First-principles data

At the r2SCAN level, KLi2Cu2As2 (R-3m) shows a highest nuclear quadrupole resonance frequency of arsenic of 35.1 MHz. According to r2SCAN, Ca₃YRhO₆ (R3̄c, #167) has a volume of 12.7 Å^3/atom. At the r2SCAN+rVV10 level, K2LaAcTe4 (P2/m) shows a valence-band separation Ev1 − Ev2 of 0.00 eV. At the r2SCAN level, Sr₅GeSi₂ (I4/mcm, #140) shows a volume of 32.5 Å^3/atom. At the r2SCAN+rVV10 level, Na₃ReBr₈ (C222, #21) shows a minimum Re–Br interatomic distance of 2.50 angstrom and a minimum Na–Br interatomic distance of 2.79 angstrom. At the r2SCAN level, Ba₂Ag₃Zn (Fmmm, #69) shows a worst-axis ρ0λ of 27.7 ×10⁻¹⁶ Ω m². At the r2SCAN level, CaAu4Si (Cmcm) shows a lightness (L*) of 85, a redness (a*) of -1, a b* coordinate in CIELAB colour space of 11 and a chroma C* of 12. At the r2SCAN level, SrPt₅Ge₂ (Immm, #71) shows a spectral width of the hyperbolic regime of 0.00 eV and an average interband dielectric loss factor ε″ over the 800–2500 nm band of 37.